Task: estimate the DFT (r2SCAN) result for ZnCu2CaBa2O6 (P4/mmm, No. 123).
Answer: formation energy per atom -2.0 eV/atom

Q: What does DFT (r2SCAN) give for Ga2Au4Ba3 (C2/m, No. 12)?
A: The formation energy per atom is -0.7 eV/atom.

Task: estimate the DFT (r2SCAN) result for NiLaC (P42/mmc, No. 131).
Answer: formation energy per atom -0.3 eV/atom

Q: What does r2SCAN+U give for Pd4Cu3AgO12 (Im-3, No. 204)?
A: The formation energy per atom is -0.5 eV/atom.

Task: estimate the r2SCAN+rVV10 result for Pb2Cs2Te3 (C2/c, No. 15).
Answer: formation energy per atom -0.8 eV/atom

Q: What does DFT (r2SCAN) give for AuNb3C (Cmcm, No. 63)?
A: The formation energy per atom is -0.4 eV/atom.

Q: What does DFT (r2SCAN) give for Ag3MgCa3 (C2/m, No. 12)?
A: The formation energy per atom is -0.3 eV/atom.

Task: estimate the DFT (r2SCAN) result for SrCu2GaSi (Imm2).
Answer: formation energy per atom -0.3 eV/atom

Task: estimate the DFT (r2SCAN) result for TaCu (Pmmn).
Answer: formation energy per atom 0.1 eV/atom

Q: What does DFT (r2SCAN) give for PdRh2CaB (P4/mmm, No. 123)?
A: The formation energy per atom is -0.5 eV/atom.

Task: estimate the DFT (r2SCAN) result for Ta4AuGaC2 (P-6m2).
Answer: formation energy per atom -0.5 eV/atom

Task: estimate the DFT (r2SCAN) result for Au5Cu2La4 (P2/m, No. 10).
Answer: formation energy per atom -0.7 eV/atom

Q: What does DFT (r2SCAN) give for ZrPd6Cu5 (Cmmm)?
A: The formation energy per atom is -0.3 eV/atom.

Task: estimate the DFT (r2SCAN) result for Al12Si (Im-3, No. 204).
Answer: formation energy per atom 0.1 eV/atom

Task: estimate the r2SCAN+rVV10 result for AsTe2 (P-3m1, No. 164).
Answer: formation energy per atom 0.1 eV/atom

Task: estimate the DFT (r2SCAN) result for In5PdCe (P4/mmm, No. 123).
Answer: formation energy per atom -0.6 eV/atom